compound & symmetry & system & method & electron affinity [eV] \\
\hline
Ga2 In1 Se1 Te2 & Cm & 2D sheet, layer number N = 1 & r2SCAN & 3.6 \\